formula; case; method; bond length from Ga to the ligand's carboxyl O [Å]; shortest bond length from Ga to water [Å]; longest bond length from Ga to water [Å]
[Ga(C4H2O4)(H2O)4]⁺(aq); "octahedral, singlet, ligand bound by 2 carboxyl O; ligand, in any protonation state: maleate"; B3LYP-D4/C-PCM with no outer waters; 1.910; 2.038; 2.044